DFT results

| formula | case | method | remark | result |
|---|---|---|---|---|
| Ru(cymene)(chd)-dosed a-SiO₂, 4.1 OH/nm², i.e. O-H* + Ru(cymene)(chd) → O-Ru(cymene)(chd·H)* | reaction Ru(cymene)(chd·H)* + H2 → RuH(cymene)(chd·H)* + H* (with that H on an atom that held the fragment), cell footprint 1.45 nm² | ωB97M-V//r²SCAN+rVV10 | not checked against measurements; a product has no bond to the surface, and might desorb; one patch of a glass that a learned potential made; other bonds change too; the precursor's own reaction is doubtful; the slab has a lower form | reaction energy (from the separated reactants to the adsorbed products) -0.65 eV |
| clean TiN(100) surface | reaction [C5H7N2]* + Mo(CO)6 → [C5H7N2]Mo(CO)5* + CO at a full inhibitor layer of 1,3-dimethylimidazol-2-ylidene (bound by IMe → C5H7N2* + ½ H2; 3.4 per nm²), in-plane cell area 1.78 nm², pressure of the gas 10 Pa | transition-state theory on rev-vdW-DF2//r²SCAN+rVV10 | not checked against measurements; from a constrained structure, not a true saddle; its electronic state is in doubt; the adsorbed precursor is ionized, so this holds only at about one per cell; the final products' energy is unknown; with estimated vibrations | log10 of the net rate per site in s⁻¹, ignoring competing reactions (150 °C) -34.9; log10 of the net rate per site in s⁻¹, ignoring competing reactions (250 °C) -28.6; log10 of the net rate per site in s⁻¹, ignoring competing reactions (350 °C) -24.3 |
| amorphous HfO2 with 6.7 OH per nm² | HfI4 adsorbed on a full inhibitor layer of acetic acid (bound by AcOH + OH* → C2H3O2* + H2O; 6.7 per nm²), less one molecule per cell,, 1.19 nm² cell | HSE06-D3(BJ)//r²SCAN+rVV10 | not checked against measurements; includes a rearrangement of the surface; one patch of a glass that a learned potential made | molecular adsorption energy (negative if bound) -1.88 eV |
| a-Al₂O₃ (7.2 OH/nm²) | reaction O-H* + GaCl3 → O-GaCl2* + HCl at a full inhibitor layer of aniline (bound by aniline + OH* → C6H6N* + H2O; 4.5 per nm²), cell footprint 1.11 nm² | r²SCAN+rVV10 | not checked against measurements; one patch of a glass that a learned potential made; the slab has a lower form | reaction energy (from the separated reactants to the adsorbed products) -0.02 eV; reaction energy (from the separated reactants to the separated products) -0.44 eV |
| amorphous MoO₃ surface bearing 4.1 OH groups per square nanometer, a model of the native oxide on Mo metal | H2 adsorbed on a full inhibitor layer of 3-hexyne (bound by hexyne + H* → C6H11*; 2.7 per nm²), in-plane cell area 1.46 nm², pressure of the gas 10 Pa | transition-state theory on optB88-vdW//r²SCAN+rVV10 | r2SCAN+rVV10 missed its lab check on layers' densities and losses; one patch of a glass that a learned potential made | log10 of the equilibrium fractional coverage by the intact molecule, ignoring reactions (250 °C) -8.1 |
| amorphous Si3N4 with 4.3 NH2 and 4.3 NH per nm² | reaction C4H11O3Si* + H2O → Si(nBu)(OH)3 + OH* at a full inhibitor layer of butyltrihydroxysilane (bound by Si(nBu)(OH)3 + NH2* → SiC4H11O3* + NH3; 3.4 per nm²), 1.16 nm² cell, gas at 10 Pa | transition-state theory on HSE06-D3(BJ)//r²SCAN+rVV10 | r2SCAN+rVV10 missed its lab check on layers' densities and losses; its edge-sharing tetrahedra may be unusually reactive; one patch of a glass that a learned potential made; the slab has a lower form | Arrhenius activation energy of the reaction from the adsorbed state (250 °C) 1.84 eV; log10 of the rate constant of the reaction from the adsorbed state in s⁻¹ (250 °C) -5.9; log10 of the reverse rate constant in s⁻¹ (250 °C) 0.1; Arrhenius activation energy of desorption of the gaseous product (250 °C) 1.13 eV; log10 of the rate constant of desorption of the gaseous product in s⁻¹ (250 °C) 9.1; log10 of the reaction probability per collision (250 °C) -18.8 |
| Ru(0001) (clean surface) | reaction [C4H6O2]H* + RuO4 → [C4H6O2]ORuO2(OH)* at a full inhibitor layer of butanoic acid (bound by nPrCOOH → C4H7O2* + ½ H2; 6.3 per nm²), less one molecule per cell,, cell footprint 1.57 nm² | rev-vdW-DF2//r²SCAN+rVV10 | not checked against measurements; an unconfirmed saddle; the adsorbed precursor is ionized, so this holds only at about one per cell | activation barrier (from the adsorbed state) 1.48 eV |
| disordered RuO2 layer on Ru(0001), with 3.8 OH per nm² (a model of ruthenium's native oxide) | reaction Ru(EtCp)2 → C14H17Ru* + H* (by C-H scission; Ru(EtCp)2 = bis(ethylcyclopentadienyl)ruthenium) at a full inhibitor layer of bis(dimethylamino)dimethylsilane (bound by SiMe2(NMe2)2 + H* → SiC4H12N* + C2H7N; 1.9 per nm²), 1.57 nm² cell, gas at 10 Pa | transition-state theory on rev-vdW-DF2//r²SCAN+rVV10 | not checked against measurements; an unconfirmed saddle; its electronic state is in doubt; one patch of a glass that a learned potential made; with estimated vibrations | log10 of the rate constant of the reaction from the adsorbed state in s⁻¹ (250 °C) -17.0 |
| Si(100)-(2×1), with one H on each dimer atom, carrying the product of RuO4 → RuO3* + O* (with further changes of bonds, opening one of the surface's Si-Si bonds, with one of its O inserted into a bond of the surface) | H2 adsorbed, 1.18 nm² cell | transition-state theory on r²SCAN+rVV10 | not checked against measurements; the precursor's own reaction is doubtful; the reference surface relaxed to a lower form | log10 of the prefactor of molecular desorption in s⁻¹ (250 °C) 12.5; log10 of the rate constant of molecular desorption in s⁻¹ (150 °C) 12.7; log10 of the rate constant of molecular desorption in s⁻¹ (250 °C) 12.7; log10 of the rate constant of molecular desorption in s⁻¹ (350 °C) 12.6; log10 of the rate constant of molecular desorption in s⁻¹ (450 °C) 12.6 |
| W(110) (clean surface) | reaction C11H19O2* + H2 → Hthd + H* at a full inhibitor layer of 2,2,6,6-tetramethyl-3,5-heptanedione (enol) (bound by Hthd → C11H19O2* + ½ H2; 1.3 per nm²), in-plane cell area 1.48 nm², pressure of the gas 10 Pa | transition-state theory on optB88-vdW//r²SCAN+rVV10 | r2SCAN+rVV10 missed its lab check on layers' densities and losses | Arrhenius activation energy of the reaction from the adsorbed state (250 °C) 0.69 eV; log10 of the rate constant of the reaction from the adsorbed state in s⁻¹ (250 °C) 3.1; log10 of the reverse rate constant in s⁻¹ (250 °C) 10.4; Arrhenius activation energy of desorption of the gaseous product (250 °C) 2.53 eV; log10 of the rate constant of desorption of the gaseous product in s⁻¹ (250 °C) -4.0; log10 of the reaction probability per collision (250 °C) -23.3 |
| distorted bare cubic TaN(100) surface | MoO2Cl2 adsorbed on a full inhibitor layer of pyridine (bound by pyridine → C5H4N* + ½ H2; 5.2 per nm²), cell footprint 1.54 nm² | transition-state theory on optB88-vdW//r²SCAN+rVV10 | not checked against measurements; the adsorbed precursor is ionized, so this holds only at about one per cell; the ideal slab's distortion is peculiar to this cell; the reference layer relaxed to a lower form; with estimated vibrations | Arrhenius activation energy of molecular desorption (400 °C) 1.07 eV; log10 of the rate constant of molecular desorption in s⁻¹ (250 °C) 6.1; log10 of the rate constant of molecular desorption in s⁻¹ (400 °C) 8.4; log10 of the rate constant of molecular desorption in s⁻¹ (550 °C) 9.9 |
| amorphous WO₃ with an OH density of 4.1 nm⁻², as a model of native W oxide | reaction O-[C6H11]* + Ru(EtCp)2 → O-Ru(EtCp)* + [C6H11]EtCp (Ru(EtCp)2 = bis(ethylcyclopentadienyl)ruthenium) at a full inhibitor layer of 3-hexyne (bound by hexyne + H* → C6H11*; 2.7 per nm²), less one molecule per cell,, in-plane cell area 1.46 nm², pressure of the gas 10 Pa | transition-state theory on r²SCAN+rVV10 | not checked against measurements; from a constrained structure, not a true saddle; one patch of a glass that a learned potential made; the final products' energy is unknown; with estimated vibrations | log10 of the net rate per site in s⁻¹, ignoring competing reactions (150 °C) -52.8; log10 of the net rate per site in s⁻¹, ignoring competing reactions (250 °C) -42.9; log10 of the net rate per site in s⁻¹, ignoring competing reactions (350 °C) -36.2 |
| bare Co(0001) | dicarbonyl(cyclopentadienyl)cobalt adsorbed on a full inhibitor layer of aniline (bound by aniline → C6H6N* + ½ H2; 2.0 per nm²), less one molecule per cell,, 1.47 nm² cell | r²SCAN+rVV10 | - | shortest distance from the molecule's C to the surface's Co 1.99 Å; height of the precursor's Co above the undisturbed layer's top heavy atom 0.0 Å; net Bader charge of the adsorbed molecule -1.27 e |
| Ru(cymene)(chd)-dosed a-Ta₂O₅, 4.7 OH/nm², i.e. O-H* + Ru(cymene)(chd) → O-Ru(cymene)(chd·H)* | reaction Ru(cymene)(chd·H)* + H2 → RuH(cymene)(chd·H)* + H* (with that H on an atom that held the fragment), cell footprint 1.27 nm² | rev-vdW-DF2//r²SCAN+rVV10 | not checked against measurements; a lower path may exist; one patch of a glass that a learned potential made; the slab has a lower form | activation barrier (from the adsorbed state) 0.99 eV; transition-state energy (relative to the separated reactants) 0.88 eV |
| AlN(0001) with three NH₂ and one NH₃ per four surface Al atoms | reaction Mo(PhEt)2 → Mo(PhEt)* + PhEt (Mo(PhEt)2 = bis(ethylbenzene)molybdenum), in-plane cell area 1.00 nm², pressure of the gas 10 Pa | transition-state theory on optB88-vdW//r²SCAN+rVV10 | r2SCAN+rVV10 missed its lab check on sticking probabilities; a higher saddle may lie on the way; a lower path may exist; an unconfirmed saddle; from a constrained structure, not a true saddle; the polar slab has an unscreened field | Arrhenius activation energy of the reaction from the adsorbed state (250 °C) 1.95 eV; log10 of the rate constant of the reaction from the adsorbed state in s⁻¹ (250 °C) -4.5 |
| Cu(111) (clean surface) | (cyclopentadienyl)trimethoxohafnium adsorbed on a full inhibitor layer of aniline (bound by aniline → C6H6N* + ½ H2; 5.4 per nm²), cell footprint 1.48 nm² | transition-state theory on optB88-vdW//r²SCAN+rVV10 | not checked against measurements; with estimated vibrations | log10 of the rate constant of molecular desorption in s⁻¹ (150 °C) 11.5; log10 of the rate constant of molecular desorption in s⁻¹ (250 °C) 12.8 |